Computed values

Within r2SCAN, a Si dangling bond (backed by three C) with added F near the interface of SiO2 on 4H-SiC(1-100) (0.3 Å into the 4H-SiC from interface 1) (remark: one site in one model; shallow levels aren't counted; a lower structure may be missing) is found to have a lowest-energy charge state throughout the 4H-SiC gap of 0.00 e.